First-principles data

- Al2Co [I4/mmm]: MACE-MPA-0 (machine-learned potential) (remark: without LO-TO splitting) highest phonon wavenumber at q = 0 (without LO–TO splitting) 437 cm⁻¹